Calculated properties

When MnI2 (C2/m) is calculated with rVV10, the average of the 3 shortest interatomic distances from the I site is 2.917 Å.